DFT results

Ga2SbS in C2/m by PBEsol => mean density of states in a window of roughly ±0.4 eV centred on E$_F$ 0.393 states/eV per atom, highest Γ-point phonon frequency of the simulation cell 195.6 1/cm
LaAg4 in I4/mmm by LDA => mean density of states in a window of roughly ±0.4 eV centred on E$_F$ 0.443 states/eV per atom
ScAu4Zn in P-1 by HSE06 => mean density of states in a window of roughly ±0.4 eV centred on E$_F$ 0.317 states/eV per atom
NbAl in Pnma by HSE12s => mean density of states in a window of roughly ±0.4 eV centred on E$_F$ 0.421 states/eV per atom, highest Γ-point phonon frequency of the simulation cell 358.8 1/cm
Hf$_2$GeC in P4/mmm by PBEsol => mean density of states in a window of roughly ±0.4 eV centred on E$_F$ 0.190 states/eV per atom, shear modulus (VRH average) 103.0 GPa, Hill-averaged Young's modulus 256.8 GPa, highest Γ-point phonon frequency of the simulation cell 346.1 1/cm, Poisson's ratio (Hill) 0.247, aggregate compressional wave velocity V$_P$ 5.141 km s⁻¹
V$_3$W$_2$ in Fmmm by HSEsol => mean density of states in a window of roughly ±0.4 eV centred on E$_F$ 0.802 states/eV per atom
La$_3$AlO in Pm$\bar{3}$m by mBEEF => mean density of states in a window of roughly ±0.4 eV centred on E$_F$ 0.696 states/eV per atom
WHfSe$_3$Te in P3m1, using the WTiSe$_3$Te cell parameters by M06-SX => mean density of states in a window of roughly ±0.4 eV centred on E$_F$ 0.237 states/eV per atom
Ta$_4$CuNi$_2$ in Cmmm by HSEsol => mean density of states in a window of roughly ±0.4 eV centred on E$_F$ 0.667 states/eV per atom, highest Γ-point phonon frequency of the simulation cell 323.5 1/cm, ΔE$_{mix}$ vs. P6/mmm Ta$_4$Cu$_3$ and P6/mmm Ta$_4$Ni$_3$ 20.94 meV per atom
W$_2$TiMoTe$_8$ in P$\bar{6}$m2, -1.5% strain applied along the [11$\bar{2}$0] axis by r2SCAN+rVV10 => mean density of states in a window of roughly ±0.4 eV centred on E$_F$ 0.250 states/eV per atom, energy relative to the unstrained structure 1.964 meV per atom, uniaxial stress (tension positive) -1.579 GPa
Sr2PdAl3 in P-6m2 by vdW-DF3-opt1 => mean density of states in a window of roughly ±0.4 eV centred on E$_F$ 0.625 states/eV per atom
HfZr$_5$Rh$_4$Cu$_2$ in I4mm, biaxial ε$_∥$ = +4.5%, (110) plane by PBEsol => mean density of states in a window of roughly ±0.4 eV centred on E$_F$ 0.891 states/eV per atom, energy relative to the unstrained structure 18.18 meV per atom, half-trace of the in-plane stress tensor (compression negative) 3.967 GPa
TiNiGa in P$\bar{6}$2m by HSE06 => mean density of states in a window of roughly ±0.4 eV centred on E$_F$ 0.380 states/eV per atom
Sc3Hf2AlRh6 in Immm by HSE06 => mean density of states in a window of roughly ±0.4 eV centred on E$_F$ 0.431 states/eV per atom
Ca6MgCd3Ga2 in I4mm by LDA => mean density of states in a window of roughly ±0.4 eV centred on E$_F$ 0.608 states/eV per atom
SnGe2SeTeS in Cm by PBEsol => mean density of states in a window of roughly ±0.4 eV centred on E$_F$ 0.089 states/eV per atom, highest Γ-point phonon frequency of the simulation cell 260.9 1/cm